Calculated properties

With HSE06 hybrid DFT, we obtain for GaPS2Se2 (space group C2) a calculated min. direct gap of 3.009 eV and a hole effective mass (harmonic mean over directions) of 0.749 m₀.

With RS-DDH, we obtain for AgAlSe2 (silver aluminum diselenide) (space group P-4m2) ((001) in-plane biaxial strain of +1.5%, no out-of-plane cell relaxation) a calculated min. direct gap of 1.656 eV. As measured, unstrained AgAlSe2 (chalcopyrite, I-42d) has a band gap of 2.55 eV.

With r2SCAN+rVV10, we obtain for Ta3NbCo4Ge4 (space group P-43m) (+1% uniaxial strain along [110], other dimensions held) a calculated min. direct gap of 1.700 eV.

With sX-LDA, we obtain for cinnabar (HgS) (space group P3221) a calculated min. direct gap of 2.025 eV. When it is measured, the band gap is 2.1 eV (cinnabar (alpha), direct).

With HSE06 hybrid DFT, we obtain for zincblende beryllium sulphide (uniaxially strained by +2% along [001], zero transverse strain) a calculated min. direct gap of 6.724 eV.

With DD-r2SCANH, we obtain for AlB2N3 (space group P6_3mc) (under 8 GPa) a calculated min. direct gap of 7.452 eV.

Calculations on CuAu-ordered GaAlAs2 with r2SCAN meta-GGA yield a calculated min. direct gap of 1.548 eV.

With HSE06 hybrid DFT, we obtain for In2Al3N5 (space group R3m) (under 15 GPa) a calculated min. direct gap of 2.288 eV.

Calculations on CsHO (space group Cmc21) (on the lattice of RbHO) with HSE06 hybrid DFT yield a calculated min. direct gap of 5.411 eV.

Calculations on Ba2YAg5S6 (space group C2/m) (+1% biaxial strain in the (010) plane) with DFT-LDA yield a calculated min. direct gap of 1.263 eV.

With r2SCAN0+SOC, we obtain for CaSc2SnO6 (space group R3) a calculated min. direct gap of 6.505 eV.

With DD-RSH-CAM, we obtain for ScIn2AlN4 (space group Cmmm) (uniaxially strained by -3% along [001], zero transverse strain) a calculated min. direct gap of 2.431 eV.

With revPBE0, we obtain for XeF2 (xenon(II) fluoride) (space group I4/mmm) a calculated min. direct gap of 5.691 eV.

Calculations on Rb3AgI2 (space group Immm) with HSE03 yield a calculated min. direct gap of 2.386 eV, a hole effective mass (harmonic mean over directions) of 1.635 m₀, a G_VRH of 4.46 GPa, a VRH Young's modulus of 11.37 GPa, a polycrystalline Poisson's ratio ν (Hill average) of 0.276 and a vL (polycrystal) of 2.088 km/s.

Calculations on Ca2SF2 (space group P-3m1) (applied [0001]–[1-100] shear of +4.5%) with GGA-PBEsol yield a calculated min. direct gap of 3.550 eV.

With GW (G₀W₀@r2SCAN), we obtain for SrYScTe4 (space group P2/m) ((001) in-plane biaxial strain of +2.4%, no out-of-plane cell relaxation) a calculated min. direct gap of 1.894 eV.

With evGW0@r2SCAN, we obtain for cotunnite HfO2 (space group Pnma) (+1.2% biaxial strain in the (001) plane) a calculated min. direct gap of 5.005 eV. Experimentally, unstrained HfO2 (phase not stated) has a smallest direct gap of 5.9 eV.

Calculations on Sr2STe (space group R-3m) with DD-r2SCANH yield a calculated min. direct gap of 3.664 eV.

Calculations on InGaTlSb3 (space group Cc) with HISS (remark: doubtful: the result may have an error that comes from the set-up or the analysis) yield a calculated min. direct gap of 0.278 eV.

With r2SCAN0+SOC, we obtain for NaTl3Br4 (space group Cmmm) (+1% axial strain in the [010] direction) a calculated min. direct gap of 3.325 eV.

With GGA-PBEsol, we obtain for TiPtSi (space group F-43m) (-0.5% biaxial strain in the (001) plane) a calculated min. direct gap of 1.692 eV.

Calculations on Cs2PtS2 (space group Immm) with HSE06 hybrid DFT yield a calculated min. direct gap of 2.676 eV, a hole effective mass (harmonic mean over directions) of 1.067 m₀, a G_VRH of 16.56 GPa, a VRH Young's modulus of 42.74 GPa, a polycrystalline Poisson's ratio ν (Hill average) of 0.291 and a vL (polycrystal) of 3.071 km/s.

With HSE06 hybrid DFT, we obtain for CdIn2SnO6 (space group R3) (+1.5% axial strain in the [1-100] direction) a calculated min. direct gap of 2.572 eV.

With HSE06+D3(BJ), we obtain for Zr2TiSSe5 (space group Cm) (under 0.5 GPa) a calculated min. direct gap of 0.699 eV.

Calculations on Ac2Lu2Te5S (space group Cm) with BEEF-vdW yield a calculated min. direct gap of 0.882 eV.

With HSE06 hybrid DFT, we obtain for SnGe7Si4 (space group P3m1) a calculated min. direct gap of 0.232 eV.

Calculations on InAl4SbAs4 (space group R3m) (+1% biaxial strain in the (11-20) plane) with DFT-LDA yield a calculated min. direct gap of 0.510 eV.

With optB88-vdW, we obtain for AlSiSe (space group R-3m) a calculated min. direct gap of 1.461 eV.

With GW (G₀W₀@PBEsol), we obtain for B3As2Sb (space group I-4m2) ((001) in-plane biaxial strain of +2%, no out-of-plane cell relaxation) a calculated min. direct gap of 1.309 eV.

Calculations on BiSbTe3 (space group P2_1/m) with GGA-PBEsol yield a calculated min. direct gap of 0.542 eV.

With HSE06 hybrid DFT, we obtain for GeS2 (germanium(IV) sulfide) (space group P3_121) (biaxially strained by -0.75% in the (0001) plane) a calculated min. direct gap of 3.108 eV, an E_strained − E_unstrained of 0.500 meV per atom and a ⟨σ∥⟩ (tension positive) of -0.462 GPa.

Calculations on zincblende cadmium(II) sulfide (space group F-43m) with WC yield a calculated min. direct gap of 0.924 eV. As measured, it has a band gap of 2.42 eV (sphalerite, 298 K).